We ran r2SCAN on monoclinic CsCeF5(10-1) [P21/c] (terminated by 3 F over 2 F, F, CsCeF3, Cs2Ce2F2, CsCeF3, F, 2 F and 2 F, from the bulk band edges) and found that its IP is 8.60 eV. When tetragonal Cu2GaAlTe4(103) [I-42m] (terminated by half a layer of Cu over Te and Al, from the bulk band edges) is calculated with HSE06, the IP is 5.11 eV. We ran r2SCAN+U on monoclinic Ca5VO6(10-1) [C2/m] (terminated by Ca5VO6 over Ca5VO6, from the bulk band edges) and found that its IP is 2.25 eV. When triclinic Gd3NbO7(102) [P-1] (terminated by O over O and O, from the bulk band edges) is calculated with HSE06, the IP is 7.23 eV.